formula, system, theory, remark, result
HCOOH* dissociation to HCOO* and H* on the Rh(111) surface at a Cp precoverage of 1.9 nm⁻², slab cell with a surface area of 1.57 nm², RPBE//rev-vdW-DF2, -, ETS − E(separately adsorbed products) 0.85 eV
RuF* → Ru* + F* on O-precovered Ru(0001) (11.8 O/nm²), slab cell with a surface area of 1.02 nm², r2SCAN+rVV10//rev-vdW-DF2, "the same calculation in rev-vdW-DF2 missed its lab check on clean surfaces' barriers; the products may have a lower form, or attract", ETS − E(separately adsorbed products) 0.10 eV
the reaction Si3H8* → SiH3SiH2* + SiH3* on Si-terminated tetragonal MoSi2(112) precovered with 16.9 Si per nm², 1.24 nm² cell, RPBE//rev-vdW-DF2, the surface itself rearranges; the layer rearranges into a lower form than its reference; the layer has a lower arrangement that the search missed; counts from the reactant's rearranged layer, ETS − E(separately adsorbed products) 2.41 eV
"bond-breaking step MoOCl4* → MoOCl3* + Cl* on boron-precovered molybdenum (110), 23.2 B nm⁻²", slab cell with a surface area of 1.12 nm², RPBE//rev-vdW-DF2, -, ETS − E(separately adsorbed products) 1.82 eV; ETS − E(gas-phase reactant) -0.31 eV
IrF* → Ir* + F* on O-precovered Ir(211) (11.0 O/nm²), slab cell with a surface area of 1.09 nm², optB88-vdW//rev-vdW-DF2, "the same calculation in rev-vdW-DF2 missed its lab check on clean surfaces' barriers; the layer rearranges into a higher form than its reference, and a lower one may exist; an adsorbed state may be short-lived; the barrier may be too high, as the path starts above the reactants' lowest state; the search may have missed a lower arrangement of the layer", ETS − E(separately adsorbed products) 0.26 eV
dissociation of SiH2Cl2* into SiHCl2* and H* on the Si-terminated C54 TiSi2(111) surface precovered with 10.3 Cl atoms/nm², slab cell with a surface area of 1.36 nm², rev-vdW-DF2, "this method missed its lab check on clean surfaces' barriers; the surface itself rearranges; the layer rearranges into a higher form than its reference, and a lower one may exist; an adsorbed state may be short-lived; the layer rearranges into a lower form than its reference; the layer has a lower arrangement that the search missed; counts from the reactant's rearranged layer; the top may be too high, as its layer is in a higher form than the reactant's; may include a further rebuilding of the surface", ETS − E(separately adsorbed products) 1.68 eV
reaction SiH2I2* → SiHI2* + H* on Si-terminated CoSi2(111) precovered with 4.0 (Cp) per nm², slab cell with a surface area of 1.49 nm², RPBE//rev-vdW-DF2, "the layer rearranges into a higher form than its reference, and a lower one may exist", ETS − E(separately adsorbed products) 0.31 eV
reaction Ni(acac)* → Ni* + acac* on Al/Ni-terminated NiAl(110) precovered with 12.8 Al per nm², "0.94 nm² cell, acac: acetylacetonate", r2SCAN+rVV10//rev-vdW-DF2, the same calculation in rev-vdW-DF2 missed its lab check on clean surfaces' barriers; the surface itself rearranges, ETS − E(separately adsorbed products) 1.06 eV
the reaction CuCl* → Cu* + Cl* on Al-terminated θ-CuAl2(001) precovered with 15.7 Al per nm², 1.46 nm² cell, RPBE//rev-vdW-DF2, the surface itself rearranges; an adsorbed state may be short-lived, ETS − E(separately adsorbed products) 0.60 eV
reaction CO* → C* + O* on Ni/Si-terminated NiSi(111) precovered with 13.0 Si per nm², slab cell with a surface area of 1.16 nm², RPBE//rev-vdW-DF2, the surface itself rearranges, ETS − E(separately adsorbed products) 1.94 eV; ETS − E(gas-phase reactant) 1.11 eV